formula & space group & system & functional & remark & result & observed \\
\hline
Al$_{3}$Zr & I4/mmm & (112) facet, outer planes as cut: AlZr/Al2/AlZr/Al2 at depths of 0.0/0.7/1.4/2.1 Å, axes: 4.0 × 4.0 × 17.3 Å & optB88-vdW//rev-vdW-DF2 & not checked against measurements & work function 4.3 eV & Al3Zr (phase not stated): work function = 3.31 eV (1400 K, approximate) \\
gas-phase reaction PH2(SiMe3) → PH2 + SiMe3 & - & - & r2SCAN-D4//PBE0-D3(BJ) & - & bond dissociation enthalpy at 298 K 296.0 kJ/mol & - \\
Cp adsorbed on Co/Si-terminated CoSi2(110) & - & - & rev-vdW-DF2 & - & shortest bond from adsorbate C to surface Co 2.03 Å; shortest bond from adsorbate C to surface Si 1.93 Å; longest C-C bond length within the adsorbate 1.58 Å & - \\
aqueous conversion of [Cu(HPO4)(H2O)4] (square pyramidal, doublet, ligand bound by 1 phosphoryl O, protonated at phosphoryl O) to [Cu(HPO4)(H2O)4] (octahedral, doublet, ligand bound by 2 phosphoryl O, protonated at phosphoryl O) & - & ligand, in any protonation state: phosphate & PBE0-D3(BJ)/SMD//B3LYP-D4 with no outer waters & not checked against measurements & standard Gibbs energy change at 25 °C 6.6 kJ/mol & - \\
amorphous HfF4 & - & reaction HfBr* + 3 F* → Hf vacancy + HfF3Br(g) at a top Hf atom (originally bonded to 6 F), 1.39 nm² cell & rev-vdW-DF2//r2SCAN+rVV10 & not checked against measurements; one site of one small amorphous model & desorption energy of the etch product 2.22 eV & - \\
a free-standing (0001) film of 6 cation layers cut from layered hexagonal (P63/mmc) GaN & - & indexed on a 3.3 × 3.3 × 4.7 Å cell, bare & r2SCAN+rVV10 & not checked against measurements; the k-mesh can miss a band edge & electron affinity (from the bulk band edge, mean of both faces) 3.16 eV & - \\
alpha-quartz SiO$_{2}$ & - & Ag$_\text{i}$ defect, M$_{tot}$ = 0 μ_B at q = +1, M$_{tot}$ = 1 μ_B at q = 0 & r2SCAN & one charge is never the lowest (negative U); one vibration describes it poorly; from an extrapolated curve; such values missed their lab check & Huang Rhys factor (charge 0, from the geometry of charge +1) 78 & - \\
anatase-phase TiO$_{2}$ with 1 In substituted for Ti and 1 Li inserted interstitially in a cell of 8 formula units & - & lowest-energy config. found, stress = 0, SG Cm & HSE06 on r2SCAN+rVV10 geometries & not checked against measurements & computed band gap 3.5 eV & - \\
Ti$_{2}$N & P4$_{2}$/mnm & interstitial C diffusion, at rest C takes a site of N and pushes that atom out, at the highest saddle for diffusion in three dimensions, C next to 3 Ti, host N displaced off the lattice sites & r2SCAN & - & shortest C-Ti distance 1.91 Å; distance of C from the nearest ideal N site (a vacated one) 1.29 Å; length of C's hop 2.21 Å & - \\
polar orthorhombic (Pca21) ZrO$_{2}$ with Ca on 3.12% of the cation sites and compensating vacancies on 1.56% of the O sites & - & coherent with the (111) plane of the polar phase at +1% biaxial strain, in its own most stable orientation, one SQS supercell (Zr$_{31}$CaO$_{63}$) & HSE06 on r2SCAN+rVV10 geometries & not checked against measurements & computed band gap (counting any defect levels) 5.0 eV & - \\
($\bar{1}$11)-oriented monoclinic HfO$_{2}$ after surface hydroxylation (2.3 × 10¹⁴ terminal and 2.3 × 10¹⁴ bridging OH groups/cm²) & - & surface O atom (bonded to H and Hf, and to Hf of the adsorbate; level with the adsorbate-free surface's top heavy atom) beside intact adsorbed Hf(NEtMe)4, θ = 0.76 nm⁻² & r2SCAN on r2SCAN+rVV10 geometries & - & Bader charge of O (ground state) -1.28 e; Bader charge of O (with the core hole, counting its charge) -0.88 e & - \\
clean copper (111) surface & - & ordered monolayer of the thiol C6HF5S (R-SH → RS* + ½ H2, R = pentafluorophenyl), 3.64 molecules/nm², 2 per cell & BEEF-vdW on rev-vdW-DF2 geometries & not checked against measurements; without the metal adatoms that real thiolates bind & reaction energy per molecule (from the uncoated surface and the gas, negative if favourable) -0.86 eV & - \\
aqueous cleavage of the Si-O bond of Si(OH)3-OCH3 (a cluster model of deposited SiO2) by HF2⁻ & - & explicit solvation by 3 further H2O, 1 mol dm⁻³ etchant, by an associative mechanism & PBE0-D3(BJ)/SMD//B3LYP-D4 & this method missed its lab check & Gibbs energy of the product complex relative to the separated reactants (25 °C) -6.8 kJ/mol & - \\
monoclinic ZrO$_{2}$ & - & Ge$_\text{Zr}$ defect, +1 charge state, S = 1/2, symmetry close to C1 & PBEsol on HSE06 geometries & - & net spin on all the Ge atoms 0.00 electrons; net spin on all the O atoms 1.03 electrons; net spin on all the Zr atoms -0.03 electrons & - \\
orthorhombic Hf$_{0.5}$Zr$_{0.5}$O$_{2}$ sandwiched between two TiN(111) electrodes with 5.6 extra O/nm² & - & Zr atom (bonded to 8 O at 2.01 to 2.54 Å; 2.7 Å into the orthorhombic Hf0.5Zr0.5O2 from the electrode's outer plane that the polarization points away from) in a stack & PBEsol ΔSCF on r2SCAN geometries & atoms' shifts narrowly missed their lab check; one small model of the interface; the oxide has a head-to-head domain wall; a final state screened by an electron from the metal, up to 1 eV under the poorly screened one; the oxide's binding energies are probably too high & difference of the Zr 3d binding energy from that of gaseous ZrF4 (the solid's counted from the Fermi level, and the gas's from the vacuum level) -9.33 eV & - \\
TiCl$_{4}$ on clean C54-TiSi$_{2}$(001) & - & coverage 0.64 per nm², reacted: split into TiCl3 (on Si and Ti) and Cl (on Ti), 1 Ti-Cl bond opened & rev-vdW-DF2 & the thin slab distorts; the surface is metastable, as it has a lower form & shortest bond from adsorbate Cl to surface Ti 2.27 Å & - \\
Au grown pseudomorphically on Pd(100) & - & - & r2SCAN+rVV10 & - & biaxial misfit strain (positive if stretched) (against its own fcc (100)) -5.1 % & - \\
gaseous Mo(O)EtCl & - & name: chloro(ethyl)oxomolybdenum & B2GP-PLYP-D3(BJ)//ωB97X-D3(BJ) & a ground state's spin is unsure & electronic energy of the triplet relative to the singlet 0.07 eV & - \\
a-In–Ga–Zn–O with cation ratio In:Ga:Zn = 4:1:1 & - & O atom (bonded to 4 In at 2.14 to 2.34 Å), sample 4, generated by quenching, no defect introduced & LAK on r2SCAN geometries & such values missed their lab check; a learned potential made the glass & quadrupole coupling C_Q of ¹⁷O -2.33 MHz & - \\
w-AlN with mutually compensating cation and nitrogen vacancies (2.08% and 2.08% of the respective sublattices) & - & Al$_{47}$N$_{47}$ periodic cell, no epitaxial constraint, relaxed lattice & PBEsol & the same calculation in r2SCAN+rVV10 missed its lab check & electromechanical coupling kt² 8.2 % & - \\
isolated neutral Se–Pb diatomic system & - & lowest-energy state found, with respect to the isolated atoms & scalar-relativistic r2SCAN & not checked against measurements & interaction energy (0.35 Å apart) 9566.6 eV; interaction energy (0.4 Å apart) 6613.2 eV; interaction energy (0.45 Å apart) 4670.3 eV; interaction energy (0.5 Å apart) 3328.0 eV; interaction energy (0.6 Å apart) 1786.5 eV; interaction energy (0.7 Å apart) 1038.0 eV & - \\
Sb substituting for Si at the (101) twin boundary in MnP-type NiSi & - & one solute atom per 1.01 nm² & r2SCAN & not checked against measurements; the fracture surfaces are metastable & Rice-Wang change in the work of separation per solute atom (negative if embrittling) (solute at its most stable site on either fracture surface) -1.48 eV; change in the work of separation per area (solute at its most stable site on either fracture surface) -0.23 J/m²; free-surface segregation energy from a substitutional site in bulk NiSi (negative if bound) (solute at its most stable site on either fracture surface) -2.24 eV & - \\
amorphous In-Ga-Zn oxide (In:Ga:Zn = 5:1:3) & - & In atom (neighbours O at 2.04, 2.11, 2.22 and 2.23 Å; H at 1.84 Å; nearest metal In at 3.14 Å; 1.84 Å from the defect) at an O vacancy holding one H (charge -1; as H on metal; the missing O was bonded to 2 In, 1 Ga and 1 Zn; nearest metals In at 1.8 Å, In at 1.9 Å, In at 2.7 Å, In at 3.3 Å and Ga at 3.6 Å) & HSE06 ΔSCF on r2SCAN geometries & not checked against measurements; a learned potential made the glass; it may ionize in a larger cell; metals trap two of the electrons, and in HSE06 such forms are almost never as stable as charge +1; without the cell's charged background, about 0.2 eV higher per unit of positive charge & core-level In 3d binding-energy shift (relative to its element's mean in the defect-free film) -0.05 eV & - \\
gas-phase reaction InCl(NMe2)2 → In(NMe2)2 + Cl & - & - & a collision-limit estimate on CCSD(T)//PBE0-D3(BJ) & not checked against measurements; a structure keeps a stray imaginary mode; the program warned about an electronic state & log10 of an upper bound on the high-pressure rate constant in s⁻¹ (200 °C) -25.8; log10 of an upper bound on the high-pressure rate constant in s⁻¹ (300 °C) -18.3; log10 of an upper bound on the high-pressure rate constant in s⁻¹ (400 °C) -13.0 & - \\
bare rutile TiO2(110) & - & ordered monolayer of the thiol C12H26S (R-SH → RS* + H*, R = dodecyl, H* on a surface anion), 3.49 molecules/nm², 2 per cell & r2SCAN+rVV10 on rev-vdW-DF2 geometries & not checked against measurements; sensitive to the slab's thickness; protons moved, so the layer isn't quite the equation's product & reaction energy per molecule (from the uncoated surface and the gas, negative if favourable) -1.93 eV & - \\
initially bare Ru(0001), after adsorbing 5.3 N per nm² & - & reaction N(g) → N(surface), 0.76 nm² cell & rev-vdW-DF2//r2SCAN+rVV10 & r2SCAN+rVV10 missed its lab check & mean reaction energy (from zero up to this coverage) -6.08 eV & - \\
a-In–Ga–Zn–O with cation ratio In:Ga:Zn = 2:2:1 & - & O atom (bonded to 3 In at 2.04 to 2.14 Å), sample 8, generated by quenching, no defect introduced & HSE06 on r2SCAN geometries & such values missed their lab check; a learned potential made the glass & quadrupole coupling C_Q of ¹⁷O 5.37 MHz & - \\
breithauptite (NiSb) & P63/mmc & (10-11) top surface, current along [-12-10], single crystal with fully diffuse surfaces & r2SCAN + a Boltzmann size-effect model & not checked against measurements; its bulk resistivity comes from a calculation that missed its lab check & square-wire resistivity at 295 K (5 nm wide) 31.0 μΩ cm; square-wire resistivity at 295 K (10 nm wide) 19.1 μΩ cm; square-wire resistivity at 295 K (20 nm wide) 13.2 μΩ cm & - \\
amorphous Al$_{2}$O$_{3}$ with 7.2 OH/nm² & - & MoO2Cl2 adsorbed on a full inhibitor layer of dichlorodimethylsilane (bound by SiMe2Cl2 + H* → SiC2H6Cl* + HCl; 3.6 per nm²), less one molecule per cell,, slab cell with a surface area of 1.11 nm² & transition-state theory on r2SCAN+rVV10 & not checked against measurements; one patch of a glass that a learned potential made; the slab has a lower form; with estimated vibrations & Arrhenius activation energy of molecular desorption (400 °C) 0.51 eV; log10 of the prefactor of molecular desorption in s⁻¹ (400 °C) 16.4; log10 of the rate constant of molecular desorption in s⁻¹ (250 °C) 11.5; log10 of the rate constant of molecular desorption in s⁻¹ (400 °C) 12.6 & - \\
elementary step N$_{2}$H$_{4}$* → NH$_{2}$NH* + H* on Mo(110) precovered with 1.7 cyclopentadienyl groups per nm² & - & lateral cell area: 1.75 nm² & rev-vdW-DF2 & this method missed its lab check on clean surfaces' barriers; the clean surface's cell may differ in width & energy of the transition state less that on the clean surface, both relative to the gas 0.18 eV & - \\
bare Ge(100), with buckled dimers (p(2×2)) & - & surface Ge atom (bonded to 3 Ge, and to F of the adsorbate; 0.4 Å below the adsorbate-free surface's top heavy atom; one of 3 alike) beside reacted ClF3 (split into Cl (on Ge) and 3 × F (on Ge)), coverage 0.78 per nm² & r2SCAN on r2SCAN+rVV10 geometries & other products may be lower & Bader charge of Ge (ground state) 0.69 e; Bader charge of Ge (with the core hole, counting its charge) 0.47 e; range of the initial-state Ge 3d5/2 shifts over the like atoms (highest less lowest) 0.09 eV & - \\
InGaZnO$_{4}$ in a low-density amorphous state at 5.53 g/cm³ & - & Zn atom (neighbours O at 1.88, 1.88, 1.95 and 2.03 Å; nearest metal In at 2.96 Å; 3.88 Å from the defect) at interstitial H (charge +1; as a hydroxyl; nearest metals Zn at 2.4 Å, In at 2.6 Å, In at 2.7 Å, Ga at 2.9 Å and In at 3.4 Å) & r2SCAN & not checked against measurements; a learned potential made the glass; includes a lasting rearrangement of the glass; without the cell's charged background, about 0.2 eV higher per unit of positive charge; with the core hole its sign may differ & initial-state Zn 1s binding-energy shift (relative to its element's mean in the defect-free film) -0.21 eV; initial-state Zn 1s binding-energy shift (relative to the same atom without the defect) -0.15 eV & - \\